DFT results

amorphous SiO2 with 4.1 OH per nm², reaction OH* + FC6H4NH2 → C6H5FN* + H2O, 1.45 nm² cell, gas at 10 Pa; transition-state theory on r2SCAN+rVV10 (remark: this method missed its lab check on sticking probabilities; one patch of a glass that a learned potential made; the slab has a lower form); log10 of the net turnover frequency in s⁻¹ at 150 °C, neglecting competing reactions -7.5; log10 of the net turnover frequency in s⁻¹ at 250 °C, neglecting competing reactions -6.3; log10 of the net turnover frequency in s⁻¹ at 350 °C, neglecting competing reactions -5.6; log10 of the net turnover frequency in s⁻¹ at 450 °C, neglecting competing reactions -5.0